compound  case  functional  remark  result
the reaction TaCpN* → Ta(Cp)* + N* on N-terminated ε-TaN(10-11)  -  harmonic transition-state theory on r2SCAN+rVV10//rev-vdW-DF2  the same calculation in rev-vdW-DF2 missed its lab check on barriers; the saddle has no imaginary mode on a rigid slab  200 °C forward rate constant, log10(k/s⁻¹) 1.4; 300 °C forward rate constant, log10(k/s⁻¹) 3.4; 400 °C forward rate constant, log10(k/s⁻¹) 4.8; log10(k_rev/s⁻¹) at 300 °C, per site at unit coverages 9.3
the reaction C2H6* → 2 CH3* on Mo/Si-terminated tetragonal MoSi2(110)  -  RPBE//rev-vdW-DF2  -  saddle-point energy with respect to the gaseous reactant 3.01 eV
pristine rhodium (111) substrate  Cl atom (bonded to Si, and to Rh of the surface; one of 2 alike) of intact adsorbed SiMe2Cl2, adsorbed at a surface density of 1.01 × 10¹⁴ per cm²  PBEsol ΔSCF on r2SCAN+rVV10 geometries  its lab check passed, but had no case like this; at best metastable, as a reacted form is lower  Cl 2p3/2 BE (vs. E_F, one-point calibration to experiment) 199.98 eV
gallium nitride  chromium-for-gallium substitution, charge q = 0, 2S = 3, n_def = 1×10²⁰ cm⁻³  HSE06 (partly with r2SCAN force constants) + T-matrix and Boltzmann transport  the same calculation in r2SCAN missed its lab check; leaves out scattering by the defect's spin or reorientation; from a small supercell, whose images affect the defect strongly; the force constants are rough  lattice thermal conductivity perpendicular to the c axis at 300 K 129 W m-1 K-1; c-axis lattice thermal conductivity κ_L at 300 K 141 W m-1 K-1